Computed values

DFT (r2SCAN) run on wolfram [Im-3m, no. 229], ordered alloy with Ca on 1 of 16 W sites, W15Ca (Pm-3m), neutral cell, [100] uniaxial tension with lateral and shear stresses relaxed finished: lateral strain ε_lat parallel to [010] at 1% axial extension = -0.3 %, lateral strain ε_lat parallel to [010] at 2.5% axial extension = -0.7 %, lateral strain ε_lat parallel to [010] at 5% axial extension = -1.4 %, lateral strain ε_lat parallel to [010] at 7.5% axial extension = -2.0 %, lateral strain ε_lat parallel to [010] at 10% axial extension = -2.7 %, lateral strain ε_lat parallel to [010] at 12.5% axial extension = -3.5 %
DFT (r2SCAN) run on carborundum [F-43m, no. 216], relaxed [100] tensile loading at a fixed hydrostatic pressure of 4 GPa, with the pressurized crystal as the stress and strain reference finished: lateral strain ε_lat parallel to [010] at 30% axial extension = -2.1 %, lateral strain ε_lat parallel to [010] at 32.5% axial extension = -1.9 %, lateral strain ε_lat parallel to [010] at 35% axial extension = -2.0 %, lateral strain ε_lat parallel to [010] at 37.5% axial extension = -2.1 %, lateral strain ε_lat parallel to [010] at 40% axial extension = -2.6 %
DFT (r2SCAN) run on TiN [Fm-3m], ordered alloy with Hf on 1 of 8 Ti sites, neutral Ti7HfN8 cell of symmetry Fm-3m, in tension along [100], other stresses relaxed finished: strain perpendicular to both the pulling direction and [010] at 13.8% axial extension = -2.0 %, strain perpendicular to both the pulling direction and [010] at 15% axial extension = -2.1 %, strain perpendicular to both the pulling direction and [010] at 17.5% axial extension = -2.4 %
DFT (r2SCAN) run on copper [Fm-3m, no. 225], ordered alloy with Mo on 1 of 16 Cu sites, neutral Im-3m Cu15Mo cell, [110] uniaxial tensile loading, all other stresses relaxed to zero (remark: run without spin, though a magnetic state lies lower at the highest stress) finished: strain perpendicular to both the pulling direction and [001] at 1% axial extension = 0.2 %, strain perpendicular to both the pulling direction and [001] at 2.5% axial extension = 0.5 %, strain perpendicular to both the pulling direction and [001] at 5% axial extension = 1.2 %, strain perpendicular to both the pulling direction and [001] at 6.2% axial extension = 1.6 %, strain perpendicular to both the pulling direction and [001] at 6.9% axial extension = 1.9 %, strain perpendicular to both the pulling direction and [001] at 7.5% axial extension = 2.2 %
DFT (r2SCAN) run on elemental ruthenium [P6_3/mmc, no. 194], ordered alloy with Al on 1 of 16 Ru sites, neutral Ru15Al supercell, space group P-6m2, uniaxial tension along [0001], all other stress components relaxed (remark: run without spin, though a magnetic state lies lower at the highest stress) finished: strain perpendicular to both the pulling direction and [2-1-10] at 15% axial extension = -2.9 %, strain perpendicular to both the pulling direction and [2-1-10] at 17.5% axial extension = -3.3 %
r2SCAN+rVV10 run on P [Cmce], black-phosphorus-type structure, axes a < c < b, in tension along [010], other stresses relaxed (remark: past the first instability in r2SCAN+rVV10) finished: lateral strain ε_lat parallel to [100] at 7.5% axial extension = -0.2 %, lateral strain ε_lat parallel to [100] at 10% axial extension = -0.3 %, lateral strain ε_lat parallel to [100] at 12.5% axial extension = -0.3 %, lateral strain ε_lat parallel to [100] at 15% axial extension = -0.3 %